Simulation summary

crystal; case; theory; minimum Ta-O distance between adsorbate Ta and surface O [Å]; minimum N-Zn distance between adsorbate N and surface Zn [Å]; maximum change in Ta–N bond length upon adsorption [Å]; maximum change in C–N bond length upon adsorption [Å]
Ta(NtBu)(NEt2)3 adsorbed on bare wurtzite ZnO(10-10); 0.54 intact molecules per nm²; r²SCAN+rVV10; 2.11; 1.99; 0.321; 0.039